Calculated properties

r²SCAN+rVV10 gives the reaction Si-N + H2 → Si-H + H-N of one molecule with one Si-N bond in non-crystalline Hf₂Si₂O₅N₂ (for one 1.78 Å Si–N linkage singled out for a low-lying reaction product, its attacked Si joined to 3 O and 1 N and its outgoing N bridging 3 Si at 116° and 120° to the linkage) (remark: this method missed its lab check on reaction energies; a learned potential made the glass; the search is unsure in glasses with a metal) an overall reaction energy from the free gas molecule and guest-free glass to the product (negative if downhill) of -1.25 eV. DFT-r2SCAN predicts that a free-standing 1.47 nm thick (0001) film of Ta2N [P-3m1] (9 atomic layers, both faces Ta-terminated and cut 1.26 Å above the next N layer) has an optimized spacing between layers 1 and 2, counted from the top surface of 1.234 Å, an optimized spacing between layers 2 and 3, counted from the top surface of 1.230 Å and an optimized spacing between layers 3 and 4, counted from the top surface of 2.361 Å. ωB97M-V//ωB97X-D3(BJ) gives gaseous CF3Br (name: bromotrifluoromethane) a Br(4p) character of the attached electron's orbital at the anion's equilibrium geometry of 64 %, a C(2s) character of the attached electron's orbital at the anion's equilibrium geometry of 12 %, a C(2p) character of the attached electron's orbital at the anion's equilibrium geometry of 11 %, a F(2p) character of the attached electron's orbital at the anion's equilibrium geometry of 8 % and a portion of the geometry-optimised anion's extra-electron orbital falling outside the shells occupied in the free atoms of 4 %. r²SCAN+rVV10 gives the band of the skeletal bend at C bonded to three C and Pt (the higher in wavenumber of 2 such; 2 modes per cell) at the reacting site after the step Pt(MeCp)Me3 → C9H15Pt* + H* (Pt(MeCp)Me3 dissociates at a C-H bond of the ring's methyl) on Ir(111) with 0.25 ML of O in fcc hollows, (2×2) (cell covering 1.0 square nanometres) (remark: not checked against measurements; the product may have lower forms) an out-of-plane IR intensity per cell of 5.6 km/mol. r²SCAN ΔSCF on r²SCAN+rVV10 geometries predicts that a C atom (bonded to H and 2 C; C-C 1.36 to 1.44 Å; one of 2 alike) of intact adsorbed MgCp2 on dried amorphous SiO2, with strained, exposed Si and 1.4 free OH per nm² (coverage 0.69 per nm²) (remark: its lab check passed, but had no case like this; one small patch, and a learned potential made the glass; the surface is metastable, as it has a lower form; partly dissociated, with a bond stretched by over 18%; at best metastable, as a reacted form is lower) has a binding energy E_b of the carbon 1s level with respect to the vacuum level of the surface without adsorbates (calibrated to one measured line) of 290.72 eV. rev-vdW-DF2 predicts that the transition-state structure for P diffusing into Ti₅Si₃(0001) (Si/Ti termination) (2.1 P atoms per nm², between the lowest-energy site up to 2.15 Å below the surface and the lowest-energy site 2.15–4.3 Å below it) has a height of P relative to the top atomic plane of the clean surface of -2.61 Å, a d_min(P–Ti) of 2.28 Å, a d_min(P–Si) of 2.77 Å and a Bader charge of the phosphorus atom of -1.27 e. ωB97X-D3(BJ) predicts that the gas-phase metathesis VCl₄ + Al(N(CH₃)₂)3 → V(N(CH₃)₂)Cl₃ + Al(N(CH₃)₂)2Cl has a ΔS_r(T = 298 K, P = 1 bar) of 36.6 J/(mol K) and a ΔZPE_rxn of 1.0 kJ/mol. transition-state theory on ωB97M-V//r²SCAN+rVV10 predicts that the reaction O-AlMe2* + H2O → O-AlMe(OH)* + CH4 (co-reactant's ligand exchange; following O-H* + AlMe3 → O-AlMe2* + CH4; the grafted Al is bonded to one O and one OH of the surface) on a-HfO₂ with 6.7 OH/nm² (cell cross-section 1.19 nm² parallel to the surface) (remark: r2SCAN+rVV10 missed its lab check on barriers; a higher saddle may lie on the way; one patch of a glass that a learned potential made; the barrier may be largely the molecule's release from another site; this method's largest rise lies between other states) has a log10(k/s⁻¹) from the adsorbed state at 300 °C of 5.4 and a log10(k/s⁻¹) from the adsorbed state at 400 °C of 6.5. r²SCAN+rVV10 gives SiH2Cl2 adsorbed on bare amorphous Al2O3 (coverage 0.90 per nm², reacted: split into SiH2Cl (on O) and Cl (on Al), 1 Si-Cl bond opened) (remark: not checked against measurements; one small patch, and a learned potential made the glass; other products may be lower) a reactive adsorption energy E_ads vs. gas-phase adsorbate (more negative = stronger binding) of -2.54 eV. r²SCAN on r²SCAN+rVV10 geometries gives a Ti atom (bonded to 4 N, and to Cu of the surface) of intact adsorbed Ti(NMe2)4 on pristine copper (111) substrate (surface coverage 0.67 nm⁻²) a Bader charge on Ti in the ground state of 1.98 e, a final-state Bader charge of Ti, including the core-hole charge of 1.64 e and an adsorbate Bader electron gain in the core-hole state (overstates charge transfer) of 0.96. LAK ΔSCF on r²SCAN geometries gives an O atom (bonded to 4 Hf at 2.09 to 2.69 Å; 2.5 Å from the defect's centre; 4.3 Å into the monoclinic HfO2(010) from the electrode's outer plane) at interstitial F (1.9 Å into the monoclinic HfO2(010) from the electrode's outer plane) in a stack of monoclinic HfO₂(010) sandwiched between Pt(111) electrodes (remark: atoms' shifts narrowly missed their lab check; one small model of the interface; the oxide's binding energies are probably too high) a Fermi-level-referenced O 1s binding energy (calibrated with one measured line) of 530.13 eV. LAK ΔSCF on r²SCAN geometries predicts that an O atom (bonded to 1 Si at 1.58 Å and 1 Al at 1.74 Å with an angle of 142°; bonded to the added Al; 3.6 Å into the amorphous SiO2 from the electrode's outer plane) at Al on Si's site (3.0 Å into the amorphous SiO2 from the electrode's outer plane) in a stack of amorphous SiO2 between W(110) electrodes with 1.8 more O per nm² (remark: atoms' shifts narrowly missed their lab check; one small model of the interface; the stack has a lower, rebuilt form; includes a wider rearrangement of the stack; the shift's zero is unsure by a few tenths of an eV) has an O 1s BE shift (reference: mean peak position in defect-free amorphous SiO₂, 3–5.5 Å from the metal) of -1.10 eV. rev-vdW-DF2 predicts that the reaction Pt(CH3)3(Cp)* → Pt(CH3)3* + (Cp)* on Si-terminated PtSi(011) (axes b < a < c) precovered with 17.7 Pt per nm² (1.58 nm² of surface per periodic cell) (remark: this method missed its lab check on clean surfaces' barriers; the barrier may be far too high, as the path may not begin at the reactant's lowest pose; the surface itself rearranges) has an E_TS − E(gas-phase reactant) of -1.48 eV. optB88-vdW//rev-vdW-DF2 predicts that the reaction SiCH3* + H* → CH4* + Si* on W(110) (remark: the same calculation in rev-vdW-DF2 missed its lab check; only an estimate, as no saddle converged) has an E_act vs. separately adsorbed reactants of 1.64 eV. ωB97M-V//ωB97X-D3(BJ) gives the product complex of the gas-phase protolysis Pt(CH3)3Cp + HI → Pt(CH3)3I + CpH (calculated as a singlet) (remark: not checked against measurements) a ΔH(298 K) relative to separated reactants of -52.0 kJ/mol. r²SCAN-D4//ωB97X-D3(BJ) predicts that gaseous RuO(CH3N(CH3)NH)F3 (remark: spin-contaminated) has a singlet–triplet energy difference (triplet minus singlet) of 37.1 kJ/mol. As measured, AlAs (zincblende, F-43m) at ambient pressure has a = 5.661 Å (298 K). DFT-PBEsol predicts that AlAs (aluminum arsenide) [F4̄3m, no. 216] (held under 2 GPa of isotropic tension) has a unit-cell edge length a of 5.731 Å. rev-vdW-DF2 gives the reaction NH3* → NH2* + H* on Mo(321) precovered with 14.4 NH per nm² (1.11 nm² cell) (remark: not checked against measurements; the search may have missed a lower arrangement of the layer) a reaction energy with each species adsorbed separately of -1.39 eV. DFT-HSE06 gives Cu_i point defect near the interface of a-Al₂O₃ on a-InGaZnO₄ (on the a-InGaZnO₄ side, 1.2 Å from interface 1, bonds to O: 4 at charge +3, 3 at charge +1) (remark: one site in one model) a net spin polarization N↑ − N↓ in charge state +1 of 0.00 Bohr magnetons, a Cu–O bond length, the shortest bond of the Cu atom, in charge state +1 of 1.949 Å and an IAO partial charge on Cu (charge state +1) of 0.76 e. binary-encounter-Bethe (BEB) theory on Hartree-Fock orbitals with an ωB97M-V threshold predicts that gaseous ZnBrI (name: bromoiodozinc) (remark: this method missed its lab check) has a maximum total electron-impact ionization cross section of 11.7 Å². transition-state theory on r²SCAN+rVV10 gives one H2O molecule in non-crystalline SnO₂ (at one cell's bottleneck, in a ring of 5 Sn and 5 O atoms, centred 0.96 Å from the nearest atom of the undisturbed glass, closest contact H to O 1.33 Å) (remark: not checked against measurements; a learned potential made the glass; bonds of the glass change; may hold only below about 10^3 Pa; for the intact gas, which may also react with the glass; the barrier is only a lower bound for its path; uncertain by an order of magnitude or more; a real film may be far more permeable) a common logarithm of that cell's permeation coefficient in mol/(m s Pa) for a dilute gas at 25 °C of -59.5. DD-PBE0 on HSE06 geometries predicts that a Fe-for-Si substitution (FeSi) in zincblende Si₀.₅Ge₀.₅ (ordered alloy, q = 0, S = 2, ~C_3v) has a sum of Fe atomic spin populations of 3.44 electrons, a sum of Ge atomic spin populations of 0.31 electrons and a sum of Si atomic spin populations of 0.25 electrons. DFT-HSE06 gives Mg in an interstitial position (Mgᵢ) in ordered Ga₀.₅Al₀.₅Sb [P4̄m2, no. 115] (alloy with an ordered atomic arrangement) (remark: a lower state may be missing; the guest may have taken a host atom's site; spin-orbit coupling matters here, and is left out; this method missed its lab check) an E(2+/0) - E_VBM of 0.50 eV and an E_CBM - E(2+/0) of 0.60 eV. LAK on r²SCAN geometries gives an O atom (bonded to 2 Ga and 1 Zn; 3.33 Å from the defect) at an O vacancy holding one H (charge -1; as H on metal; the missing O was bonded to 4 Zn; nearest metals Zn at 1.8 Å, Zn at 1.8 Å, Zn at 2.0 Å, Zn at 2.2 Å and Ga at 3.1 Å) in amorphous Ga-Zn-O with Ga:Zn = 1:2 (remark: such values missed their lab check; a learned potential made the glass; it may ionize in a larger cell; metals trap two of the electrons, and in HSE06 such forms are almost never as stable as charge +1) a ¹⁷O C_Q of 4.82 MHz. harmonic transition-state theory on RPBE//rev-vdW-DF2 gives the reaction Ru(acac)3* → Ru(CH₃C(O)CHC(CH₂)O)(acac)2* + H* on Ru(101̄5) predosed with 5.9 O per nm² (1.69 nm² cell, acac: acetylacetonate) (remark: the layer rearranges into a higher form than its reference, and a lower one may exist; the search may have missed a lower arrangement of the layer; may be too fast, as any rise to the separated fragments isn't counted) a log10 of the reactive uptake coefficient at 300 °C, excluding site blocking by the layer of -30.6. TASK predicts that a Ge vacancy near the interface of SiO2 on Si0.5Ge0.5(001) strained to Si (3.3 Å into the Si0.5Ge0.5 from interface 2, at a site bonded to 2 Ge + 2 Si) (remark: one site in one model; shallow levels aren't counted; a nearby site is lower; a lower state of another sort isn't counted) has a charge state stable throughout the band gap of Si₀.₅Ge₀.₅ of -1 e. RPBE//rev-vdW-DF2 predicts that the reaction CH₃CH₂C* → CH₃CHC* + H* on Al-terminated D023-ZrAl₃(110) (remark: not checked against measurements) has a reaction energy with each species adsorbed separately of 0.23 eV. DFT-r2SCAN predicts that an O atom (bonded to 4 Zn at 1.88 to 1.99 Å) (the higher in coupling of 2 such) in amorphous In-Zn-O with In:Zn = 1:3 (melt-quench model no. 6, without defects) (remark: such values missed their lab check; a learned potential made the glass; the sign means little, as η is near 1) has a ¹⁷O C_Q of 1.93 MHz and an asymmetry parameter of the nuclear quadrupole interaction of 0.91. ωB97M-V/SMD//B3LYP-D4 predicts that the second transition state in the aqueous cleavage of the Si-C bond of SiF3-CH2NH2 (a cluster model of a low-k film, as made or after a plasma) by HF (3 further explicit waters, etchant at 1 mol/L, associative path; at this point: Si-F forms and 3 H transfers) has a Si-C Wiberg bond order (bond to the leaving group) of 0.68, a net atomic charge of the silicon centre from intrinsic atomic orbitals of 1.88 e, a leaving-carbon IAO charge of -0.56 e and a Si-F WBO (bond being formed) of 0.19. r²SCAN+rVV10 predicts that one Si atom on free-standing monolayer h-BN with a four-atom hole (one B and its three neighbours) (at the transition state for passing through) (remark: bonds of the sheet break open) has a guest–midplane distance of 0.41 Å, a Bader charge q on the Si atom of 0.56 e, a magnetic moment of Si inside the projector-augmented-wave sphere of 0.00 Bohr magnetons, a shortest distance between the guest Si and the B atoms of the sheet of 1.99 Å, a largest atomic shift in the 2D host lattice of 1.05 Å and a sheet deformation energy of 5.16 eV. harmonic transition-state theory on RPBE//rev-vdW-DF2 predicts that the reaction SiH2I2* → SiH2I* + I* on Si-terminated tetragonal MoSi2(112) precovered with 1.8 C6H6 per nm² (1.65 nm² cell) (remark: an adsorbed state may be short-lived) has a lg(k_rev/s⁻¹) at 300 °C, site-normalised, unit coverages of 1.6. r²SCAN on HSE06 geometries gives a S-for-O substitution (SO) in ordered Hf₀.₅Zr₀.₅O₂ [Pc, no. 7] (polar orthorhombic phase, Hf and Zr in alternate (001) planes, charge +3, spin 1/2, on the O site with 2 Hf and 1 Zr at a mean 2.11 Å, about C1 symmetry, nucleus: Zr with 7 O at 1.97 to 2.37 Å, 4.38 Å from the atom with the most spin) (remark: this charge is never the stable one) a ⁹¹Zr quadrupole coupling constant C_Q of 21.1 MHz and a net unpaired spin inside the atomic Voronoi polyhedron of 0.010 electrons.